Computed values

## gas-phase reaction GeCl3(OH) → GeCl3 + OH
ωB97M(2)//PBE0-D3(BJ) results
remark: not checked against measurements
BDE at 298 K: 416.6 kJ/mol

## vacant N site near the interface of SiO$_2$ on Si$_3$N$_4$, site in the amorphous Si$_3$N$_4$ film, 5.0 Å off interface 2, CN = 3 (Si)
HSE06 results
remark: one site in one model; shallow levels aren't counted
lowest-formation-energy charge state with the Fermi level at the valence band edge of amorphous Si$_3$N$_4$: 1 e
stable charge state with the Fermi level at the conduction band minimum of a-Si$_3$N$_4$: -2 e

## first transition state in the aqueous cleavage of the Si-Si bond of SiH(SiH3)2-SiH3 (a cluster model of silicon) by water (helped by H3PO4), 3 further explicit waters, etchant at 1 mol/L, associative path; at this point: Si-O forms and 2 H transfers
B3LYP-D4/C-PCM results
length of the Si–Si bond to the leaving group: 2.519 Å
magnitude of the unstable-mode frequency: 603 cm^-1
length of the forming Si–O bond: 1.938 Å
angle between the incoming and leaving groups at the reaction center: 171 deg

## hydroxyl-covered wurtzite-type ZnO(0001) bearing 5.6 bridge-bonded OH groups per square nanometer, O atom (in C2F3O2; bonded to C, and to Zn of the surface; one of 2 alike) of the adsorbed product of the step OH* + CF3COOH → O2CCF3* + H2O, adsorbed at an areal density of 0.92/nm²
r2SCAN+rVV10 results
remark: the slab has an unscreened polarization field; the product may have lower forms
bonded O–C distance: 1.24 Å
oxygen–zinc bond distance to the surface: 2.14 Å
vertical distance above the highest heavy atom of the adsorbate-free surface: 0.7 Å

## amorphous HfO2 with 6.7 OH per nm², reaction [C4H4N]* + HfCp(NMe2)3 → NMe2* + [C4H4N]Hf(C5H5)(NMe2)2 (HfCp(NMe2)3 = (cyclopentadienyl)tris(dimethylamido)hafnium) at a full inhibitor layer of pyrrole (bound by pyrrole + OH* → C4H4N* + H2O; 3.3 per nm²), less one molecule per cell,, 1.19 nm² cell
r2SCAN+rVV10 results
remark: not checked against measurements; from a constrained structure, not a true saddle; one patch of a glass that a learned potential made
energy of the transition state with respect to the separated reactants: -0.14 eV
transition-state energy relative to the adsorbed state: 1.24 eV

## amorphous Ta$_2$O$_5$ surface with an OH density of 4.7 nm⁻², MoF6 adsorbed, 1.27 nm² surface unit cell
rev-vdW-DF2//r2SCAN+rVV10 results
remark: not checked against measurements; includes a surface proton's move; one patch of a glass that a learned potential made; the slab has a lower form
adsorption energy of the intact molecule, negative when bound: -1.33 eV

## SiH3(NEt2) adsorbed on Ir(111), with a quarter layer of O in fcc hollows (2×2), associative (non-dissociative) adsorption at 0.98 nm⁻²
vdW-DF2 results
remark: not checked against measurements; at best metastable, as a reacted form is lower in r2SCAN+rVV10
adsorption energy E$_{ads}$ (negative = exothermic): -0.75 eV

## first TS on the Si–O cleavage pathway for water attack on the SiO$_2$ model cluster Si(OH)$_3$-OSi(OH)$_3$ in aqueous solution, 1 further explicit water, in pure water, associative path; at this point: Si-O forms
ωB97M-V/SMD//B3LYP-D4 results
Si(central)–O(leaving) Wiberg index: 0.68
IAO net charge q(Si) of the central atom: 1.91 e
IAO charge on the leaving O: -1.02 e
WBI of the forming Si–O bond: 0.20

## single Mo atom adsorbed on Al(111)
RPBE results
remark: the same calculation in r2SCAN+rVV10 missed its lab check on metal adatoms; a lower site may have been missed; functionals disagree on its spin
adatom adsorption energy E$_{ads}$ (gas-phase atom as zero, negative if bound): -2.657 eV

## reaction in water of the OH⁻ anion with the silicon nitride model compound Si(NH$_2$)$_3$-N(SiH$_3$)$_2$ to break the Si–N bond, 1 M etchant, 3 more waters treated explicitly, associative channel
r2SCAN-D4/SMD//B3LYP-D4 results
remark: this method missed its lab check; ωB97M-V's Si-N barriers are far below those from measured etch rates
ΔG‡(25 °C, largest rise from reactants or any earlier minimum): 58.4 kJ/mol
log10 of the Eyring rate constant per bond (s⁻¹) at 25 °C and 1 M etchant: 2.6

## pristine (100) surface of TiN, MoO2Cl2 adsorbed on a full inhibitor layer of aniline (bound by aniline → C6H6N* + ½ H2; 4.5 per nm²), less one molecule per cell,, lateral cell area 1.78 nm², under 10 Pa of gas
transition-state theory on r2SCAN+rVV10 results
remark: not checked against measurements; with estimated vibrations
base-10 logarithm of the equilibrium fractional coverage of the intact adsorbate at 400 °C, without reactions: 0.0

## a shorted capacitor of polar (Pca21) Hf0.5Zr0.5O2 (001) between Mo(110) electrodes, 8 cation planes thick, ordered alloy, bcc Mo strained to fit the film, abrupt single-domain model, polarization counted from cubic fluorite, with 1 O removed for each outermost cation at its top interface, polarized toward the top interface
r2SCAN+rVV10 results
remark: not checked against measurements
ratio of the out-of-plane polarization in the middle of the film to that of the bulk: 79 %

## an extra Mo atom in amorphous Ta4N5, relaxed from the largest voids, mean over sites
PBEsol on r2SCAN geometries results
remark: not checked against measurements; a learned potential made the glass; the glass settled further at some sites
solution energy relative to bulk Mo: 0.64 eV

## the reaction CH* → C* + H* on Si-terminated C54-TiSi2(111)
optB88-vdW//rev-vdW-DF2 results
remark: the same calculation in rev-vdW-DF2 missed its lab check
activation energy from the adsorbed reactant: 1.14 eV

## gaseous TeMe(CF3), name: methyl(trifluoromethyl)tellurium
ωB97M-V without VV10//ωB97X-D3(BJ) results
permanent electric dipole moment: 2.46 D

## Co–Lu pair (neutral atoms, isolated), spin treatment: unrestricted, state: lowest found
scalar-relativistic r2SCAN results
⟨S²⟩ value at R = 1.3 Å: 0.22
⟨S²⟩ value at R = 1.4 Å: 0.19
⟨S²⟩ value at R = 1.5 Å: 0.12
⟨S²⟩ value at R = 1.6 Å: 0.00
⟨S²⟩ value at R = 1.8 Å: 0.00
⟨S²⟩ value at R = 2 Å: 2.15